First-principles data

- S5Te3V3Zr [P3m1], using the ZrMo3S5Te3 cell parameters: PBEsol+DMFT max. long-lived d moment (PM state) 0.661 μ_B, largest instantaneous d-shell moment m_inst 1.938 μ_B, mass enhancement factor 1.540
- V3MnAl2C2 [P3m1]: GGA-PBEsol N(E) within ~0.2 eV of EF 0.660 states/eV per atom, degree of spin polarisation around EF 13.74 %, highest spin moment of any atom 1.434 μ_B
- C6H12Bi2O8 [P-1]: HSE06+D3 V/N 12.0 Å³/atom
- Ru3Ta [Pmm2]: RPA@r2SCAN formation energy per atom -0.12 eV atom⁻¹
- AgCrTa2 [P4/mmm]: WC (remark: doubtful: it includes the strain energy of another functional's geometry) formation energy per atom 0.21 eV atom⁻¹
- FeInRuTa [F-43m]: GGA-PBEsol elastic modulus C44 116.9 GPa, ν (Hill average) 0.296, longitudinal wave speed cL in a polycrystal 5.452 km/s, transverse sound velocity vt of the polycrystalline aggregate 2.933 km/s, elastic-constant Debye temperature TD 396.9 K
- NiO2Sr [Cmcm], using the SrZnO2 cell parameters: HSE06 hybrid DFT (remark: doubtful) calculated band gap 1.37 eV
- Hg3I3P [Pm], using the Hg3AsI3 cell parameters: TASK calculated lowest direct bandgap 1.269 eV